MgPt3O6 [Cmmm] was studied in r²SCAN, where its E_form equals -1.13 eV/atom.
LiAlTa2WO10 [#113] was studied in HSE, where its calculated energy gap equals 4.38 eV.
Within r²SCAN, aluminum titanate [#10] is found to have an E_form of -3.29 eV/atom. In experiments on Al2TiO5 (Cmcm), the formation enthalpy is -629.9 kcal/mol (298 K).
Within HSE, yttrium tungstate [#15] is found to have an average volume per atom of 13.6 A^3/atom.
Within r²SCAN, infinite-layer BaFeO2 is found to have a total magnetic moment per atom of 0.00 μB/atom.
Within r2SCAN+rVV10, Ba5Sc2NbO9Br2 [#99] is found to have an average volume per atom of 17.9 A^3/atom.
Within a learned potential, on a structure that the potential relaxed and DFT didn't, Re5B6 [P63/mmc] is found to have a mean atomic volume of the structure optimised with a machine-learned potential and not with DFT of 10.04 A^3/atom, a formation energy from a machine-learning potential on its own relaxed structure without DFT relaxation of -0.345 eV/atom and a MLP-predicted formation energy with respect to competing phases for a structure relaxed by the MLP only, without DFT of -3 meV/atom.
Within r2SCAN+U, ZnMnTeO6 [P321] is found to have an average volume per atom of 10.5 A^3/atom.
Li2La8Si6O24(O2) [#174] was studied in r²SCAN, where its average volume per atom equals 14.2 A^3/atom.
intermetallic Ta4Fe2Al [#191] was studied in r²SCAN, where its total magnetic moment per atom equals 0.50 μB/atom.
The (110) surface of RuSbI [P213] was studied in r2SCAN+rVV10, where its surface energy γ equals 1.13 J/m^2.
The (001) face of cesium iridium silicide CsIr2Si2 [#139] was studied in r2SCAN+rVV10, where its work function equals 1.17 eV.